A neutral P atom on C's site in 3C-SiC(001)-2×1:H (in-plane supercell area 1.52 nm²) was studied in HSE06-D3(BJ)//r2SCAN+rVV10 (remark: r2SCAN+rVV10 missed its lab check; a carrier lies partly on the slab's underside; its electronic state is in doubt), where its layer-8-to-layer-2 segregation energy, negative if favored equals -0.49 eV, its segregation energy from the eighth atomic layer to the fourth atomic layer (between the dimer rows) (negative if favourable) equals -0.08 eV, its segregation energy from the eighth atomic layer to the fourth atomic layer (under a dimer row) (negative if favourable) equals 0.44 eV and its segregation energy to the sixth atomic layer, referenced to the eighth layer (negative if favorable) equals 0.18 eV.